TASK gives SrGaAs (P3m1) (remark: doubtful) an electron effective mass of 0.32 electron masses.
GGA-PBEsol gives TaNb3C4 (Pm-3m) a formation energy of -0.64 eV per atom.
GFN1-xTB (tight binding) predicts that PtS (P4_2/m, no. 84) has a lowest optical phonon at the zone centre (negative if imaginary) of 60.60 cm⁻¹.
r²SCAN gives MgMnAu3Sn (R3m, no. 160) (remark: not the ground state) a magnetic moment of 0.75 μB per atom.
r²SCAN gives V2NbRu (P4/mmm, no. 123) a density of states within about 0.4 eV of the Fermi level of 0.627 states/eV per atom and a highest zone-centre vibration of the computed cell of 313.0 cm⁻¹.
MACE-MPA-0 (machine-learned potential) gives BaMgZnGa2 (I-4m2, no. 119) ([110] axis strained uniaxially by -1%) a lowest optical phonon at the zone centre (negative if imaginary) of 70.75 cm⁻¹.
LAK gives Cd2ZnSeTe2 (I-4m2, no. 119) a calculated band gap of 1.12 eV.
r2SCAN+D3(BJ) predicts that Na2Li2SnO4 (C2/m, no. 12) (+3% uniaxial deformation along [100], cell otherwise fixed) has a mean electronic relative permittivity of 2.942 and a long-wavelength refractive index (mean over directions) of 1.715.
HISS predicts that Pb4Zr3O10 (I4/mmm, no. 139) (remark: without LO-TO splitting) has a highest zone-center phonon of 763 cm⁻¹.
optB88-vdW gives NaAcPb2S4 (I4/mmm, no. 139) a hole mass (harmonic mean over directions) of 0.164 m_e.
GGA-PBEsol gives In4P3Bi (Amm2, no. 38) (at the lattice parameters of In4As3Bi) a calculated band gap of 0.00 eV.
MACE-MPA-0 (machine-learned potential) predicts that Hf4AsGeN2 (P-6m2, no. 187) (remark: without LO-TO splitting) has a highest zone-center phonon of 335 cm⁻¹.
In the lab, In0.25Ga0.75As (alloy, F-43m) shows a band gap of 1.18 eV (film, strained on GaAs, optical measurement). GW (G0W0@r2SCAN) predicts that InGa3As4 (Pm) (on the lattice of InGa3P4) has a calculated smallest direct gap of 1.519 eV.
GGA-PBEsol gives WNi4 (I4/mmm, no. 139) a lowest optical phonon at the zone centre (negative if imaginary) of 113.9 cm⁻¹.
r²SCAN gives NaLiSnF6 (P312, no. 149) an electron effective mass of 0.73 electron masses.
GGA-PBEsol gives MnCoF6 (R-3, no. 148) (remark: not the ground state) a lowest optical phonon at the zone centre (negative if imaginary) of 103.9 cm⁻¹.
r2SCAN+D3(BJ) predicts that InGa3Te3S (P3m1) (-1% biaxial strain in the (0001) plane) has a volume of 29.0 Å³ per atom.
MS-B86bl predicts that Co4PtNi (P6/mmm, no. 191) (at 12 gigapascals) has a magnetic moment of 1.45 μB per atom.
GGA-PBEsol gives RbKSe6 (C2/m) a density of states within about 0.2 eV of the Fermi level of 0.801 states/eV per atom.
r²SCAN predicts that Na3H2F (P-3m1, no. 164) has an electron effective mass of 0.53 electron masses.
MACE-MPA-0 (machine-learned potential) predicts that Ba2Zn2GeSn (P-6m2, no. 187) has a lowest optical phonon at the zone centre (negative if imaginary) of 58.79 cm⁻¹.
r2SCAN+rVV10 gives HfGeS (P4/nmm, no. 129) a density of states within about 0.2 eV of the Fermi level of 0.158 states/eV per atom.
PET-OMat-S (machine-learned potential) predicts that V2Pd (Fmmm, no. 69) has a formation energy of -0.16 eV per atom.
LDA predicts that MgV4InN2 (P-6m2, no. 187) (remark: doubtful: it includes the strain energy of another functional's geometry) has a formation energy of -0.93 eV per atom.
SevenNet-0 (machine-learned potential) gives PdAu2Sn4 (R-3m, no. 166) (remark: doubtful: it relaxed to a cell whose proportions differ from the given one's by over 8%; without LO-TO splitting) a highest zone-center phonon of 125 cm⁻¹.
r²SCAN gives CaScCu2Al2 (P-3m1) a phonon-limited resistivity at 300 K of 18.8 μΩ cm.
HSE gives Ba4N2HCl (R-3m, no. 166) an electron effective mass of 0.75 electron masses.
r²SCAN predicts that GaAlS2Se (Cm, no. 8) has a volume of 23.1 Å³ per atom.
MVS predicts that Ga2AlTe3 (C2/m, no. 12) has a hole mass (harmonic mean over directions) of 0.665 m_e.
HSE predicts that YPt4Ag (F-43m, no. 216) (remark: doubtful: it includes the strain energy of another functional's geometry) has a formation energy of -0.85 eV per atom.
LDA gives HfCu4Al3 (P4/mmm, no. 123) a formation energy of -0.26 eV per atom.
r2SCAN0 gives Cd2SO (P-4m2, no. 115) (remark: doubtful: it includes the strain energy of another functional's geometry) an energy of mixing from CdS and CdO in the F-43m structure of 62.65 meV/atom.